Be2C (Fm-3m): theory against experiment

Cohesive energy
- calculated, AFQMC on cohesion (with the RPA's size correction): 5.18 eV/atom
- calculated, AFQMC: 5.177 eV/atom
- calculated, the RPA on formation and cohesion (on PBEsol's orbitals): 4.8 eV/atom
- calculated, RPA, on the r2SCAN structure: 4.86 eV/atom
- calculated, diffusion Monte Carlo, on the r2SCAN structure: 5.06 eV/atom
- calculated, the RPA on formation and cohesion (on PBE's orbitals): 4.81 eV/atom
- calculated, GGA-PBE: 5.34 eV/atom
- calculated, diffusion Monte Carlo on cohesion (with LDA's fixed nodes): 5.05 eV/atom
- calculated, r²SCAN: 5.36 eV/atom
- calculated, r2SCAN+rVV10: 5.46 eV/atom
- calculated, AFQMC, on the r2SCAN structure: 5.18 eV/atom
- calculated, the RPA on formation and cohesion (on r2SCAN's orbitals): 4.86 eV/atom
- measured: 5.12 eV per atom (cubic, atomization energy from thermochemical data at 298 K)